DFT results

Crystal & Symmetry & System & Theory & Remark & Result \\
\hline
Al1 Ga2 Hf2 & Fdd2 & - & GGA-PBEsol & - & density of states within about 0.2 eV of the Fermi level 0.512 states/eV per atom; shear modulus (Hill average) 76.90 GPa; Young's modulus (Hill average) 192.4 GPa; Poisson's ratio (Hill average) 0.251; longitudinal speed of sound in a polycrystal 4.786 km/s; transverse speed of sound in a polycrystal 2.759 km/s \\
Ir4 Ni1 Rh5(110) slab & P4/mmm & t_film = 3.8 Å & MACE-MPA-0 (machine-learned potential) & - & surface energy 2.37 J/m² \\
Pt1 Se3 Ta2 Te3 & Cm & - & HSE & doubtful: it includes the strain energy of another functional's geometry & energy of mixing from PtTa2Se6 and PtTa2Te6 in the C2/m structure 6.134 meV/atom \\
Mg2 Rh1 & - & (110)-oriented slab, t ≈ 11 Å, outermost Mg atoms replaced with In & LDA & - & work function 4.72 eV \\
Ge2 Ru6 Si1 & P-62m & - & r²SCAN & - & volume 13.5 Å³ per atom \\
As3 Mo2(100) slab & P21/m & t_film = 12.0 Å & r²SCAN & - & density of states within about 0.2 eV of the Fermi level 0.345 states/eV per atom \\
Ag4 Pd5 Zn1 & P4/mmm & - & GGA-PBEsol & - & formation energy -0.16 eV per atom \\
zircon (ZrSiO4) & - & Li incorporated on the Si sublattice (LiSi), on 1 of 6 sublattice sites & LDA & - & net spin moment of the cell 3 μB; largest spin moment on one atom 0.527 μB \\